First-principles data

beta-BaZn2P2 by r²SCAN => hydrostatic pressure coefficient of the energy gap -37.2 meV/GPa, calculated slope of E_g versus the natural logarithm of volume 2.25 eV, K 60.5 GPa
Li8ThSe6 (space group R-3) by r²SCAN => in-plane (ab) electron effective mass 1.1 m_0, electron effective mass along c 2.0 m_0